monoclinic HfO2 in P21/c, C on O's site next to F on O's site, charge -1, on the O site with 4 Hf at 2.14 to 2.25 Å and the O site with 3 Hf at 2.04 to 2.14 Å, atom: Hf with 5 O at 2.06 to 2.26 Å, 1 C at 2.11 Å and 1 F at 2.34 Å, 2.1 Å from the defect | r2SCAN ΔSCF (remark: such values missed their lab check, which had only other elements; the frozen core may make Hf's shifts 10 to 20% too large) | Hf 4f XPS chemical shift relative to the defect-free host -1.05 eV | Hf 4f initial-state CLS vs. defect-free bulk -0.74 eV | core-hole screening component of the hafnium 4f XPS chemical shift vs. the defect-free crystal -0.31 eV
monoclinic-phase (001) HfO2 on top of a-SiO2, Hf atom (bonded to 6 O at 2.02 to 2.22 Å; 2.4 Å from the defect's centre; 1.5 Å into the monoclinic HfO2 from the interface) at an O vacancy (charge -1; spin moment 1 μB; 0.2 Å into the monoclinic HfO2 from the interface) in a stack | r2SCAN ΔSCF on HSE06 geometries (remark: atoms' shifts narrowly missed their lab check; one small model of the interface; the mean of any spin-split line; the frozen core made Hf's shifts 21% too large in test molecules) | Hf 4f core-level shift relative to the same atom in the defect-free structure -1.42 eV
O-enriched TiN(001)/monoclinic HfO2(010)/TiN(001) heterostructure (O excess of 3.7 nm⁻²), Hf atom (bonded to 1 N at 1.99 Å and 5 O at 2.04 to 2.36 Å; bonded to the added N; 3.0 Å into the monoclinic HfO2(010) from the electrode's outer plane) at interstitial N (1.7 Å into the monoclinic HfO2(010) from the electrode's outer plane) in a stack | LAK ΔSCF on r2SCAN geometries (remark: atoms' shifts narrowly missed their lab check; one small model of the interface; includes a wider rearrangement of the stack; the shift's zero is unsure by a few tenths of an eV; the frozen core made Hf's shifts 21% too large in test molecules) | ΔBE(Hf 4f) vs. the defect-free m-HfO2(010) mean at 3–5.5 Å from the metal -0.88 eV
amorphous Al2O3 capped with amorphous HfO2, Hf atom (bonded to 7 O at 2.04 to 2.38 Å; 2.9 Å from the defect's centre; 3.2 Å into the amorphous HfO2 from the interface) at an O vacancy (charge +2; 1.7 Å into the amorphous HfO2 from the interface) in a stack | PBEsol ΔSCF on HSE06 geometries (remark: atoms' shifts narrowly missed their lab check; one small model of the interface; includes a wider rearrangement of the stack; the frozen core made Hf's shifts 21% too large in test molecules) | Hf 4f chemical shift from the average binding energy in the bulk-like region of the amorphous HfO2 in the absence of the defect 0.63 eV | initial-state part of ΔEB(Hf 4f) w.r.t. the mean EB of interior sites in amorphous HfO2 with the defect absent 0.63 eV | final-state shift ΔEFS(Hf 4f) vs. the mean line inside a-HfO2 without the defect 0.00 eV
HfZrO4 in Pc, vacancy–Mg defect pair (V(O)–Mg(Hf)), polar orthorhombic phase, Hf and Zr in alternate (001) planes, charge -2, on the O site with 2 Hf at 2.13 to 2.25 Å and 2 Zr at 2.13 to 2.26 Å, atom: Hf with 6 O at 2.06 to 2.21 Å, 2.1 Å from the defect | HSE06 ΔSCF on r2SCAN geometries (remark: such values missed their lab check, which had only other elements; the frozen core may make Hf's shifts 10 to 20% too large) | Hf 4f XPS chemical shift relative to the defect-free host -1.26 eV
(100)-oriented orthorhombic Hf0.5Zr0.5O2 on amorphous SiO2, Hf atom (bonded to 7 O at 2.04 to 2.28 Å; 2.5 Å from the defect's centre; 1.4 Å into the orthorhombic Hf0.5Zr0.5O2 from the interface) at an O vacancy (charge 0; 0.7 Å into the amorphous SiO2 from the interface) in a stack | r2SCAN ΔSCF on HSE06 geometries (remark: atoms' shifts narrowly missed their lab check; one small model of the interface; the alloy is an ordered stand-in; atoms move off their sites; the frozen core made Hf's shifts 21% too large in test molecules) | core-level Hf 4f binding-energy shift (relative to the mean line inside the orthorhombic Hf0.5Zr0.5O2 without the defect) 0.20 eV